Relaxed structures from a DFT study of interstitial Cu at the Frank partial of vacancy type in Si (Fd-3m)

They can include metastable forms and reference structures, such as a clean host or a free molecule. Learned potentials proposed many of the starting structures, and made any amorphous part.

The defect in the dipole's cell (CuSi616, charge -1), relaxed in r2SCAN:
617
Lattice="21.269 -20.057 -2.2998 19.0102 20.057 1.6686 0 0 15.3992" pbc="T T T"
Si 31.846 -7.034 -0.553
Si 34.019 -6.026 -0.586
Si 34.038 -3.629 -0.611
Si 36.275 -2.778 -0.621
Si 29.535 -3.203 -0.546
Si 22.985 -13.41 -0.36
Si 23.012 -11.066 -0.364
Si 29.706 -10.605 -0.444
Si 25.232 -10.213 -0.392
Si 25.262 -7.872 -0.391
Si 20.74 -7.305 -0.357
Si 27.43 -6.894 -0.429
Si 20.735 -4.998 -0.353
Si 27.506 -4.543 -0.407
Si 22.939 -4.233 -0.362
Si 18.605 -1.138 -0.367
Si 18.437 -17.278 -0.338
Si 20.707 -16.533 -0.346
Si 20.733 -14.187 -0.34
Si 16.191 -13.312 -0.302
Si 16.202 -10.952 -0.294
Si 18.484 -10.34 -0.329
Si 18.5 -8.022 -0.336
Si 14.019 -6.879 -0.293
Si 14.037 -4.545 -0.329
Si 16.344 -4.169 -0.344
Si 22.755 -1.952 -0.299
Si 11.759 -9.711 -0.195
Si 11.729 -7.324 -0.164
Si 24.859 -1.116 -0.242
Si 7.355 -6.055 -0.084
Cu 27.813 -1.662 -0.138
Si 24.847 1.15 -0.128
Si 7.39 -3.639 -0.042
Si 9.66 -2.888 -0.047
Si 2.817 -0.388 0.043
Si 27.118 1.433 0.03
Si 7.309 0.433 0.131
Si 9.546 -0.351 0.243
Si 30.789 0.429 1.104
Si 32.998 -0.406 1.205
Si 30.745 -3.902 1.346
Si 32.907 -2.841 1.311
Si 13.182 -1.366 1.276
Si 39.701 -0.383 1.303
Si 37.456 0.397 1.279
Si 30.708 -6.315 1.375
Si 15.461 -1.136 1.433
Si 30.642 2.946 1.383
Si 32.905 3.683 1.368
Si 32.929 6.093 1.407
Si 26.361 -13.274 1.539
Si 26.393 -10.904 1.526
Si 28.566 -9.896 1.488
Si 28.613 -7.516 1.479
Si 24.115 -7.178 1.538
Si 26.303 -3.927 1.522
Si 15.428 1.13 1.53
Si 28.553 7.359 1.485
Si 28.521 9.744 1.517
Si 21.858 -17.295 1.577
Si 24.115 -16.502 1.57
Si 17.319 -14.122 1.615
Si 24.136 -14.142 1.562
Si 19.594 -13.429 1.59
Si 19.619 -11.091 1.592
Si 21.871 -10.334 1.566
Si 15.11 -10.091 1.639
Si 21.891 -8.004 1.565
Si 15.108 -7.747 1.626
Si 17.399 -7.242 1.592
Si 17.422 -4.944 1.582
Si 24.115 -4.853 1.556
Si 19.643 -4.231 1.576
Si 12.966 -3.654 1.595
Si 19.62 -1.924 1.567
Si 21.767 -1.156 1.628
Si 17.537 1.95 1.605
Si 26.263 6.915 1.617
Si 24.075 10.978 1.616
Si 24.09 13.34 1.625
Si 12.836 -10.641 1.712
Si 26.085 -1.622 1.666
Si 21.704 1.145 1.679
Si 17.353 4.23 1.679
Si 23.947 4.185 1.66
Si 12.764 4.428 1.74
Si 26.249 4.583 1.654
Si 19.554 5.004 1.67
Si 19.54 7.312 1.677
Si 14.978 7.815 1.715
Si 21.78 8.037 1.655
Si 15.007 10.176 1.717
Si 21.793 10.356 1.65
Si 17.238 11.045 1.687
Si 17.269 13.398 1.684
Si 19.527 14.184 1.663
Si 19.558 16.534 1.669
Si 21.832 17.285 1.661
Si 8.412 -6.998 1.824
Si 10.656 -6.369 1.786
Si 10.661 -3.951 1.835
Si 23.846 1.913 1.775
Si 12.787 6.808 1.755
Si 10.542 10.615 1.769
Si 3.972 -3.557 1.911
Si 6.243 -2.807 1.9
Si 3.99 2.79 1.945
Si 10.687 3.146 1.933
Si 6.223 3.65 1.936
Si 6.233 6.041 1.911
Si 8.405 7.051 1.879
Si 6.193 -0.396 2.03
Si 27.709 0.143 1.983
Si 3.956 0.398 1.98
Si 10.564 0.678 2.225
Si 29.74 -0.648 2.928
Si 12.606 -0.118 3.143
Si 34.041 -3.637 3.237
Si 29.587 -3.125 3.239
Si 36.276 -2.782 3.23
Si 36.328 -0.389 3.198
Si 34.101 0.419 3.153
Si 31.847 -7.047 3.297
Si 34.021 -6.033 3.262
Si 34.038 2.832 3.276
Si 36.305 3.573 3.264
Si 29.628 3.993 3.34
Si 31.868 7.03 3.349
Si 29.705 -10.608 3.405
Si 27.477 -6.803 3.41
Si 27.521 -4.425 3.429
Si 16.46 -1.899 3.379
Si 29.622 6.407 3.389
Si 18.441 -17.275 3.513
Si 20.713 -16.527 3.505
Si 20.741 -14.178 3.51
Si 22.995 -13.394 3.49
Si 16.185 -13.319 3.548
Si 23.028 -11.043 3.485
Si 18.481 -10.343 3.522
Si 25.255 -10.175 3.455
Si 18.498 -8.024 3.515
Si 25.294 -7.817 3.455
Si 20.739 -7.306 3.494
Si 20.733 -4.998 3.499
Si 14.037 -4.545 3.521
Si 16.344 -4.169 3.506
Si 22.939 -4.235 3.49
Si 22.793 -1.951 3.544
Si 18.604 -1.138 3.481
Si 18.545 1.163 3.533
Si 14.22 1.588 3.451
Si 25.172 7.777 3.546
Si 25.168 10.12 3.534
Si 27.442 10.672 3.46
Si 16.199 -10.957 3.556
Si 14.018 -6.879 3.557
Si 24.905 -1.118 3.627
Si 20.689 1.932 3.594
Si 27.327 3.672 3.568
Si 13.966 3.873 3.639
Si 20.65 4.239 3.591
Si 16.156 4.824 3.615
Si 22.868 4.958 3.585
Si 16.147 7.152 3.632
Si 22.884 7.257 3.577
Si 18.376 7.995 3.607
Si 18.392 10.329 3.607
Si 13.862 10.899 3.646
Si 20.647 11.096 3.581
Si 13.892 13.277 3.634
Si 20.675 13.435 3.583
Si 16.122 14.142 3.612
Si 22.953 14.137 3.558
Si 16.148 16.506 3.604
Si 18.407 17.298 3.597
Si 11.758 -9.712 3.654
Si 11.728 -7.325 3.686
Si 24.848 1.147 3.716
Si 11.649 7.505 3.692
Si 11.683 9.896 3.687
Si 7.354 -6.055 3.765
Si 7.389 -3.639 3.807
Si 9.659 -2.888 3.802
Si 9.549 6.321 3.802
Si 2.817 -0.389 3.893
Si 0.57 0.386 3.869
Si 27.123 1.377 3.88
Si 7.361 2.867 3.864
Si 9.54 3.891 3.852
Si 7.309 0.433 3.981
Si 9.546 -0.351 4.092
Si 30.739 0.377 4.923
Si 32.973 -0.415 5.041
Si 13.185 -1.366 5.126
Si 37.463 0.398 5.133
Si 30.709 -6.305 5.22
Si 30.73 -3.873 5.175
Si 32.909 -2.851 5.16
Si 39.706 -0.383 5.157
Si 30.625 2.916 5.217
Si 32.892 3.664 5.216
Si 28.568 -9.884 5.334
Si 28.613 -7.494 5.325
Si 15.465 -1.136 5.284
Si 32.921 6.081 5.257
Si 28.551 7.359 5.337
Si 21.861 -17.293 5.427
Si 24.118 -16.497 5.42
Si 24.139 -14.136 5.412
Si 19.596 -13.424 5.44
Si 26.365 -13.267 5.388
Si 19.625 -11.085 5.441
Si 26.394 -10.893 5.376
Si 21.879 -10.323 5.415
Si 21.902 -7.99 5.414
Si 17.398 -7.242 5.442
Si 24.132 -7.151 5.388
Si 17.421 -4.944 5.432
Si 24.136 -4.822 5.405
Si 19.642 -4.231 5.427
Si 26.326 -3.874 5.38
Si 12.966 -3.653 5.444
Si 19.628 -1.924 5.41
Si 15.43 1.13 5.38
Si 28.519 9.745 5.369
Si 17.319 -14.122 5.464
Si 15.108 -10.093 5.489
Si 15.107 -7.748 5.476
Si 21.778 -1.159 5.467
Si 21.705 1.142 5.525
Si 17.54 1.949 5.455
Si 17.353 4.229 5.53
Si 23.949 4.179 5.508
Si 26.253 4.565 5.492
Si 19.555 5.003 5.52
Si 26.264 6.902 5.46
Si 19.54 7.311 5.527
Si 21.781 8.035 5.505
Si 21.793 10.355 5.5
Si 17.238 11.045 5.536
Si 24.074 10.979 5.466
Si 24.089 13.34 5.475
Si 17.269 13.398 5.533
Si 19.526 14.184 5.513
Si 19.558 16.534 5.519
Si 21.831 17.285 5.511
Si 12.834 -10.643 5.561
Si 10.656 -6.368 5.636
Si 26.094 -1.583 5.564
Si 23.848 1.906 5.625
Si 12.765 4.429 5.589
Si 12.787 6.809 5.603
Si 14.978 7.815 5.564
Si 15.007 10.176 5.565
Si 10.544 10.605 5.621
Si 8.41 -6.996 5.673
Si 10.661 -3.95 5.685
Si 6.243 -2.808 5.749
Si 8.407 7.047 5.73
Si 3.972 -3.556 5.761
Si 3.956 0.398 5.83
Si 3.991 2.789 5.795
Si 10.687 3.146 5.783
Si 6.224 3.649 5.786
Si 6.234 6.04 5.761
Si 6.194 -0.395 5.88
Si 27.697 0.134 5.867
Si 10.564 0.679 6.074
Si 29.73 -0.663 6.793
Si 36.319 -0.389 7.043
Si 12.606 -0.117 6.992
Si 34.085 0.412 6.994
Si 31.847 -7.036 7.148
Si 34.024 -6.035 7.114
Si 34.041 -3.64 7.09
Si 29.589 -3.131 7.097
Si 36.276 -2.783 7.08
Si 34.033 2.827 7.124
Si 36.302 3.572 7.112
Si 16.47 -1.899 7.228
Si 29.625 3.978 7.185
Si 29.623 6.398 7.234
Si 31.867 7.026 7.198
Si 22.996 -13.391 7.339
Si 23.029 -11.04 7.335
Si 29.706 -10.596 7.255
Si 25.256 -10.171 7.307
Si 25.295 -7.813 7.307
Si 20.742 -7.303 7.343
Si 27.482 -6.803 7.267
Si 20.738 -4.996 7.348
Si 27.521 -4.425 7.283
Si 22.941 -4.226 7.34
Si 18.617 -1.139 7.331
Si 14.221 1.589 7.3
Si 27.441 10.675 7.309
Si 18.441 -17.275 7.361
Si 20.713 -16.526 7.354
Si 20.741 -14.176 7.36
Si 16.186 -13.318 7.397
Si 16.2 -10.956 7.405
Si 18.483 -10.341 7.371
Si 18.501 -8.022 7.364
Si 14.019 -6.878 7.406
Si 14.037 -4.544 7.371
Si 16.344 -4.168 7.356
Si 22.767 -1.945 7.406
Si 18.548 1.161 7.382
Si 20.692 1.928 7.444
Si 27.321 3.679 7.421
Si 20.652 4.235 7.44
Si 22.871 4.953 7.435
Si 22.885 7.253 7.426
Si 25.173 7.77 7.39
Si 25.168 10.116 7.38
Si 20.647 11.096 7.43
Si 20.674 13.435 7.433
Si 22.952 14.138 7.408
Si 18.408 17.297 7.448
Si 11.758 -9.711 7.503
Si 11.729 -7.324 7.535
Si 24.874 -1.122 7.477
Si 13.965 3.875 7.489
Si 16.156 4.825 7.464
Si 16.146 7.153 7.482
Si 11.653 7.502 7.543
Si 18.376 7.996 7.456
Si 11.686 9.892 7.538
Si 18.391 10.329 7.457
Si 13.865 10.896 7.497
Si 13.893 13.274 7.484
Si 16.123 14.14 7.462
Si 16.149 16.503 7.455
Si 7.355 -6.055 7.615
Si 24.839 1.144 7.574
Si 7.389 -3.638 7.657
Si 9.659 -2.888 7.652
Si 2.819 -0.388 7.745
Si 0.574 0.388 7.72
Si 27.115 1.389 7.728
Si 7.362 2.868 7.714
Si 9.542 3.891 7.702
Si 9.551 6.321 7.653
Si 7.31 0.433 7.831
Si 9.546 -0.351 7.942
Si 30.742 0.375 8.774
Si 32.975 -0.415 8.895
Si 30.732 -3.873 9.033
Si 32.91 -2.851 9.014
Si 13.185 -1.366 8.973
Si 39.702 -0.382 9.004
Si 37.458 0.398 8.98
Si 30.71 -6.303 9.079
Si 15.464 -1.135 9.129
Si 30.624 2.916 9.069
Si 32.891 3.665 9.065
Si 32.921 6.082 9.106
Si 26.366 -13.266 9.238
Si 26.395 -10.891 9.227
Si 28.57 -9.883 9.189
Si 28.613 -7.492 9.185
Si 24.132 -7.149 9.24
Si 26.326 -3.871 9.232
Si 15.431 1.13 9.229
Si 28.55 7.362 9.18
Si 28.519 9.747 9.214
Si 21.861 -17.291 9.276
Si 24.118 -16.497 9.269
Si 17.321 -14.119 9.313
Si 24.139 -14.135 9.262
Si 19.598 -13.422 9.289
Si 19.626 -11.084 9.291
Si 21.88 -10.321 9.265
Si 15.109 -10.091 9.337
Si 21.903 -7.988 9.263
Si 15.108 -7.747 9.325
Si 17.399 -7.241 9.291
Si 17.423 -4.943 9.281
Si 24.135 -4.82 9.255
Si 19.645 -4.23 9.277
Si 12.966 -3.653 9.294
Si 19.627 -1.924 9.271
Si 21.776 -1.159 9.337
Si 17.54 1.95 9.303
Si 26.25 4.573 9.343
Si 26.263 6.907 9.31
Si 21.793 10.355 9.349
Si 24.075 10.978 9.313
Si 24.09 13.339 9.323
Si 12.835 -10.64 9.41
Si 26.089 -1.58 9.403
Si 21.702 1.142 9.381
Si 17.353 4.229 9.378
Si 23.948 4.179 9.362
Si 12.765 4.429 9.441
Si 19.556 5.003 9.368
Si 19.541 7.311 9.375
Si 14.978 7.815 9.416
Si 21.781 8.035 9.353
Si 15.006 10.177 9.418
Si 17.237 11.045 9.387
Si 17.267 13.398 9.385
Si 19.526 14.184 9.363
Si 19.556 16.534 9.371
Si 21.831 17.286 9.362
Si 8.411 -6.997 9.523
Si 10.656 -6.368 9.485
Si 10.661 -3.95 9.535
Si 23.844 1.905 9.481
Si 12.787 6.808 9.457
Si 10.549 10.613 9.47
Si 3.973 -3.558 9.61
Si 6.244 -2.808 9.599
Si 3.993 2.793 9.645
Si 10.688 3.145 9.633
Si 6.227 3.654 9.636
Si 6.237 6.047 9.611
Si 8.411 7.056 9.579
Si 6.194 -0.396 9.73
Si 27.691 0.139 9.707
Si 3.958 0.401 9.68
Si 10.566 0.678 9.924
Si 29.721 -0.652 10.639
Si 12.608 -0.119 10.841
Si 34.089 0.42 10.843
Si 36.268 -2.782 10.935
Si 36.32 -0.387 10.894
Si 31.836 -7.029 11.014
Si 34.016 -6.029 10.971
Si 34.027 -3.632 10.953
Si 29.582 -3.119 10.951
Si 34.037 2.831 10.971
Si 36.305 3.575 10.961
Si 29.625 4 11.026
Si 31.867 7.03 11.047
Si 29.705 -10.603 11.108
Si 27.479 -6.803 11.126
Si 27.517 -4.424 11.138
Si 16.457 -1.899 11.077
Si 14.222 1.587 11.15
Si 29.62 6.413 11.08
Si 18.441 -17.273 11.211
Si 20.712 -16.526 11.203
Si 20.741 -14.176 11.209
Si 22.996 -13.392 11.19
Si 16.189 -13.313 11.246
Si 23.029 -11.041 11.185
Si 18.483 -10.34 11.22
Si 25.256 -10.173 11.159
Si 18.501 -8.021 11.213
Si 25.294 -7.814 11.159
Si 20.742 -7.303 11.193
Si 20.738 -4.996 11.198
Si 14.037 -4.545 11.22
Si 16.344 -4.168 11.205
Si 22.944 -4.231 11.192
Si 18.601 -1.137 11.18
Si 18.544 1.164 11.233
Si 25.172 7.776 11.24
Si 25.168 10.119 11.23
Si 27.442 10.672 11.159
Si 16.202 -10.953 11.254
Si 14.019 -6.879 11.255
Si 22.791 -1.948 11.268
Si 24.906 -1.125 11.337
Si 20.687 1.932 11.295
Si 27.324 3.691 11.27
Si 13.966 3.873 11.34
Si 20.65 4.239 11.29
Si 16.157 4.824 11.314
Si 22.868 4.958 11.284
Si 16.147 7.152 11.332
Si 22.884 7.258 11.275
Si 18.376 7.995 11.306
Si 18.392 10.328 11.307
Si 13.863 10.899 11.35
Si 20.647 11.095 11.28
Si 13.889 13.277 11.342
Si 20.674 13.434 11.283
Si 16.121 14.141 11.314
Si 22.953 14.137 11.257
Si 16.144 16.504 11.309
Si 18.405 17.298 11.299
Si 11.759 -9.711 11.353
Si 11.729 -7.324 11.385
Si 24.834 1.141 11.433
Si 11.65 7.506 11.395
Si 11.682 9.9 11.394
Si 7.355 -6.056 11.465
Si 7.39 -3.639 11.507
Si 9.66 -2.888 11.502
Si 9.551 6.322 11.502
Si 2.818 -0.388 11.592
Si 0.572 0.389 11.568
Si 27.106 1.402 11.561
Si 7.362 2.868 11.564
Si 9.541 3.891 11.551
Si 7.311 0.433 11.68
Si 9.547 -0.351 11.792
Si 30.741 0.434 12.591
Si 32.966 -0.397 12.74
Si 13.183 -1.366 12.825
Si 37.46 0.4 12.829
Si 30.683 -6.29 12.941
Si 30.703 -3.848 12.899
Si 32.886 -2.83 12.872
Si 39.703 -0.382 12.853
Si 30.632 2.946 12.901
Si 32.9 3.676 12.912
Si 28.564 -9.895 13.037
Si 28.608 -7.516 13.036
Si 15.462 -1.136 12.983
Si 32.926 6.09 12.956
Si 28.552 7.361 13.035
Si 21.858 -17.295 13.126
Si 24.115 -16.502 13.118
Si 24.135 -14.142 13.111
Si 19.595 -13.426 13.139
Si 26.36 -13.275 13.087
Si 19.622 -11.087 13.14
Si 26.391 -10.905 13.078
Si 21.875 -10.329 13.115
Si 21.898 -7.996 13.113
Si 17.399 -7.242 13.141
Si 24.125 -7.164 13.092
Si 17.421 -4.944 13.13
Si 24.135 -4.835 13.106
Si 19.642 -4.231 13.125
Si 26.326 -3.896 13.099
Si 12.966 -3.654 13.144
Si 19.614 -1.924 13.113
Si 15.429 1.13 13.08
Si 28.52 9.746 13.067
Si 17.319 -14.12 13.163
Si 15.11 -10.091 13.188
Si 15.108 -7.747 13.175
Si 21.759 -1.156 13.173
Si 21.699 1.146 13.231
Si 17.538 1.95 13.154
Si 17.353 4.23 13.229
Si 23.947 4.187 13.21
Si 26.25 4.581 13.193
Si 19.554 5.004 13.219
Si 26.262 6.913 13.159
Si 19.54 7.312 13.226
Si 21.781 8.037 13.204
Si 21.793 10.356 13.199
Si 17.238 11.045 13.237
Si 24.075 10.978 13.165
Si 24.09 13.339 13.174
Si 17.269 13.398 13.234
Si 19.527 14.184 13.212
Si 19.558 16.534 13.219
Si 21.832 17.286 13.21
Si 12.836 -10.639 13.261
Si 10.656 -6.369 13.336
Si 26.131 -1.584 13.281
Si 23.84 1.916 13.332
Si 12.765 4.429 13.289
Si 12.788 6.808 13.306
Si 14.978 7.815 13.265
Si 15.007 10.176 13.268
Si 10.542 10.619 13.328
Si 8.411 -6.997 13.374
Si 10.662 -3.951 13.385
Si 6.244 -2.808 13.449
Si 8.408 7.05 13.428
Si 3.973 -3.557 13.46
Si 3.956 0.399 13.529
Si 3.991 2.79 13.494
Si 10.687 3.146 13.483
Si 6.225 3.651 13.485
Si 6.234 6.042 13.46
Si 6.194 -0.395 13.579
Si 27.754 0.214 13.564
Si 10.564 0.679 13.775
Si 29.844 -0.59 14.512
Si 36.32 -0.386 14.739
Si 12.606 -0.118 14.692
Si 34.087 0.424 14.692
Si 34.034 2.838 14.824
Si 36.303 3.574 14.811
Si 16.46 -1.899 14.929
Si 29.632 3.988 14.887
Si 29.627 6.403 14.933
Si 31.871 7.031 14.897
Si 14.22 1.588 15
Si 27.442 10.673 15.01
Si 18.544 1.163 15.084
Si 20.687 1.932 15.146
Si 27.322 3.719 15.128
Si 20.65 4.239 15.141
Si 22.868 4.96 15.135
Si 22.884 7.259 15.126
Si 25.173 7.774 15.093
Si 25.169 10.118 15.082
Si 20.648 11.096 15.13
Si 20.675 13.435 15.132
Si 22.953 14.137 15.107
Si 18.408 17.298 15.146
Si 13.965 3.874 15.189
Si 16.156 4.824 15.164
Si 16.147 7.152 15.182
Si 11.65 7.504 15.243
Si 18.376 7.996 15.156
Si 11.685 9.895 15.241
Si 18.392 10.329 15.157
Si 13.864 10.899 15.198
Si 13.892 13.277 15.189
Si 16.123 14.142 15.162
Si 16.149 16.505 15.155
Si 0.571 0.387 15.418
Si 7.361 2.868 15.413
Si 9.54 3.892 15.401
Si 9.55 6.321 15.353
